Simulation summary

formula & symmetry & functional & cell volume per atom [A^3/atom] \\
\hline
BeMgTe₂ & I-42d & r²SCAN & 27.7 \\
Ga₂InAu₃Se₆ & I-4 & HSE06+D3 & 24.5 \\